Simulation summary

## TaO2I (Cmcm)
r²SCAN+D4 results
electron effective mass for density of states calculations: 1.22 m_e
smallest splitting between the lowest and next conduction bands near the conduction band minimum: 0.31 eV
electron effective mass in the lightest direction: 0.27 m_e
vertical energy gap from the conduction band edge to the next band up: 0.39 eV
m*<sub>DOS</sub>,h: 1.79 m_e
minimum VB1–VB2 splitting over states near the VBM: 0.00 eV

## CsBiMo<sub>2</sub>O<sub>8</sub> (cesium bismuth molybdate) (Pccm)
r²SCAN results
electron effective mass for density of states calculations: 4.83 m_e
electron effective mass in the lightest direction: 0.48 m_e
vertical energy gap from the conduction band edge to the next band up: 0.33 eV
m*<sub>DOS</sub>,h: 1.92 m_e
hole effective mass in the lightest direction: 0.49 m_e
splitting between the top two valence bands at the VBM: 0.60 eV

## CrSeBr (chromium selenide bromide) (Pmmn)
r²SCAN+rVV10 results
electron effective mass for density of states calculations: 2.12 m_e
electron effective mass in the lightest direction: 0.22 m_e
effective electron mass m<sub>n</sub>* in the direction of largest mass: 11.58 m_e
vertical energy gap from the conduction band edge to the next band up: 0.21 eV
m*<sub>DOS</sub>,h: 0.73 m_e
hole effective mass in the lightest direction: 0.08 m_e

## Ag<sub>3</sub>InSe<sub>2</sub>I<sub>2</sub> (P-4m2)
r²SCAN+rVV10 results
electron effective mass for density of states calculations: 0.13 m_e
electron effective mass in the lightest direction: 0.14 m_e
effective electron mass m<sub>n</sub>* in the direction of largest mass: 0.18 m_e
vertical energy gap from the conduction band edge to the next band up: 1.79 eV
m*<sub>DOS</sub>,h: 1.57 m_e
hole effective mass in the lightest direction: 0.69 m_e

## rhombohedral lanthanum tungsten nitride
r²SCAN results
electron effective mass for density of states calculations: 3.10 m_e
electron effective mass in the lightest direction: 0.96 m_e
effective electron mass m<sub>n</sub>* in the direction of largest mass: 1.12 m_e
vertical energy gap from the conduction band edge to the next band up: 0.40 eV
m*<sub>DOS</sub>,h: 3.24 m_e
hole effective mass in the lightest direction: 1.40 m_e

## cadmium gallate spinel
r²SCAN results
electron effective mass for density of states calculations: 0.24 m_e
electron effective mass in the lightest direction: 0.24 m_e
effective electron mass m<sub>n</sub>* in the direction of largest mass: 0.24 m_e
vertical energy gap from the conduction band edge to the next band up: 4.33 eV
m*<sub>DOS</sub>,h: 12.84 m_e
hole effective mass in the lightest direction: 1.72 m_e

## Sr2ThMn2As4 (R-3m)
r²SCAN results
electron effective mass for density of states calculations: 1.91 m_e
electron effective mass in the lightest direction: 0.48 m_e
effective electron mass m<sub>n</sub>* in the direction of largest mass: 1.97 m_e
vertical energy gap from the conduction band edge to the next band up: 1.00 eV
m*<sub>DOS</sub>,h: 1.41 m_e
hole effective mass in the lightest direction: 0.43 m_e

## LiCrSn<sub>2</sub>Se<sub>6</sub> (P-31m)
r²SCAN+rVV10 results
electron effective mass for density of states calculations: 2.13 m_e
electron effective mass in the lightest direction: 0.65 m_e
effective electron mass m<sub>n</sub>* in the direction of largest mass: 1.20 m_e
vertical energy gap from the conduction band edge to the next band up: 0.29 eV
m*<sub>DOS</sub>,h: 2.39 m_e
hole effective mass in the lightest direction: 0.37 m_e